Computed values

Compound, Space group, measured, Method, Remark, Result
CsNdZnTe₃, Cmcm, -, HSE06, 4f levels left out, "calculated smallest direct band-gap energy Eg,dir 2.11 eV; calculated band gap including spin-orbit coupling 1.87 eV"
Si₂₀S₃₉, P1, -, r²SCAN+rVV10, -, "calculated smallest direct band-gap energy Eg,dir 2.71 eV"
InSiS, R3̄m, -, HSE06, -, "calculated smallest direct band-gap energy Eg,dir 1.61 eV"
Ca₈O₇(O₂), Immm, -, HSE06, -, "calculated smallest direct band-gap energy Eg,dir 5.28 eV"
La₇Cu₈GaO₁₆, P1̄, -, r²SCANh, -, "calculated smallest direct band-gap energy Eg,dir 3.08 eV; theoretical density 5.51 g/cm³; E_hull (compound itself excluded from the hull) 64 meV atom⁻¹"
wollastonite-1A (calcium metasilicate), -, "density = 2.9 g/cm³ (wollastonite 1A, X-ray density)", HSE06, -, "calculated smallest direct band-gap energy Eg,dir 6.81 eV; theoretical density 2.89 g/cm³; E_hull (compound itself excluded from the hull) -26 meV atom⁻¹"
strontium monogermanide, P2₁/c, -, HSE06, -, "calculated smallest direct band-gap energy Eg,dir 0.85 eV; calculated band gap including spin-orbit coupling 0.60 eV"
copper aluminum telluride, P3̄m1, "CuAlTe2 (chalcopyrite, I-42d): band gap = 2.06 eV (300 K)", HSE06, -, "calculated smallest direct band-gap energy Eg,dir 0.09 eV"
Ti₄V₂O₉, P3̄c1, -, HSE06, -, "calculated smallest direct band-gap energy Eg,dir 1.37 eV; theoretical density 4.69 g/cm³; E_hull (compound itself excluded from the hull) 23 meV atom⁻¹"
Hg4Ge23, Pm-3n, -, HSE06, -, "calculated smallest direct band-gap energy Eg,dir 1.04 eV; calculated band gap including spin-orbit coupling 0.75 eV"
HgCdSi2As4, P2221, -, HSE06, -, "calculated smallest direct band-gap energy Eg,dir 0.94 eV"
SrPtO₃, R3̄, -, HSE06, -, "calculated smallest direct band-gap energy Eg,dir 3.07 eV"
Ag₄TeO₅, C2/c, -, HSE06, -, "calculated smallest direct band-gap energy Eg,dir 0.94 eV"
LiPbF₃, Pnma, -, HSE06, -, "calculated smallest direct band-gap energy Eg,dir 5.51 eV; theoretical density 7.13 g/cm³; E_hull (compound itself excluded from the hull) 31 meV atom⁻¹"
MgGa₂GeO₆, R3, -, HSE06, -, "calculated smallest direct band-gap energy Eg,dir 4.99 eV; calculated band gap including spin-orbit coupling 4.82 eV"
Sc₃GaO₆, R3̄, -, HSE06, -, "calculated smallest direct band-gap energy Eg,dir 6.38 eV; calculated band gap including spin-orbit coupling 6.27 eV; theoretical density 4.40 g/cm³; E_hull (compound itself excluded from the hull) 13 meV atom⁻¹"